HgCdAsBr [Pmma] by r2SCAN+rVV10 -> highest phonon frequency 253 cm-1, highest longitudinal phonon frequency at gamma 253 cm-1
Ba2HfZrS6 [Fm-3m], electrons by HSE06 with spin–orbit coupling -> Seebeck coefficient at 600 K (doping 1e+18 per cm³) -577 μV/K, Seebeck coefficient at 600 K (doping 1e+19 per cm³) -381 μV/K, Seebeck coefficient at 600 K (doping 1e+20 per cm³) -201 μV/K, Seebeck coefficient at 600 K (doping 1e+21 per cm³) -66 μV/K
In2SeS [P3m1] by r2SCAN with spin–orbit coupling (remark: The undoped crystal's own electrons and holes change the coefficient by 10 μV/K or more up to 10¹⁸ per cm³ at 900 K, and the second set's often at heavier doping and lower temperature too. Those values hang on the gap, and on giving electrons and holes the same relaxation time. r2SCAN usually makes a gap too narrow. HSE06 gives these bands a gap of 1.04 eV) -> undoped conductivity over relaxation time (600 K) 0.0019 ×10¹⁸ per Ω m s, undoped conductivity over relaxation time (900 K) 0.046 ×10¹⁸ per Ω m s
Ba3SrMg2Si4O14 [Cm] by r²SCAN -> rms displacement at 298 K (O, a) 0.096 Å, rms displacement at 298 K (O, b) 0.097 Å, rms displacement at 298 K (O, c) 0.089 Å
ScInS3 [Cmc2_1], electrons by r2SCAN with spin–orbit coupling -> Seebeck coefficient at 900 K (doping 1e+18 per cm³) -770 μV/K, Seebeck coefficient at 900 K (doping 1e+19 per cm³) -571 μV/K, Seebeck coefficient at 900 K (doping 1e+20 per cm³) -373 μV/K, Seebeck coefficient at 900 K (doping 1e+21 per cm³) -177 μV/K
CdZn2Se3 [Cc] by r2SCAN and r2SCAN+rVV10 -> static dielectric constant 9.6
tantalum(IV) chloride [C2/m] by r2SCAN+rVV10 -> mean on site force constant (Ta) 322 N/m, mean on site force constant (Cl) 113 N/m
Ag2Cu2TiS4 [I-42m], at 300 K by r²SCAN -> lattice thermal conductivity 0.73 W/(m K), isotopically pure lattice thermal conductivity 0.73 W/(m K), lattice thermal conductivity in 100 nm grains 0.56 W/(m K), lattice thermal diffusivity 0.38 mm²/s, isochoric heat capacity 1.90 MJ/(m³ K), heat capacity weighted anharmonic linewidth percent of frequency 6.6
Ge3AsP2 [C2/m], holes by HSE06 with spin–orbit coupling -> Seebeck coefficient at 300 K (doping 1e+18 per cm³) 456 μV/K, Seebeck coefficient at 300 K (doping 1e+19 per cm³) 262 μV/K, Seebeck coefficient at 300 K (doping 1e+20 per cm³) 98 μV/K, Seebeck coefficient at 300 K (doping 1e+21 per cm³) 14 μV/K
Ge2As2Se5 [P-3m1] by r2SCAN+rVV10 -> volume 22.6 Å³ per atom
cubic CoSe2 [Pa-3] by r²SCAN -> mean on site force constant (Co) 139 N/m, mean on site force constant (Se) 143 N/m
CuZrF6·4H2O [P21/c] by r2SCAN+rVV10 -> rms displacement at 298 K (O, a) 0.153 Å, rms displacement at 298 K (O, b) 0.132 Å, rms displacement at 298 K (O, c) 0.145 Å, rms displacement at 298 K (H, a) 0.218 Å, rms displacement at 298 K (H, b) 0.185 Å, rms displacement at 298 K (H, c) 0.182 Å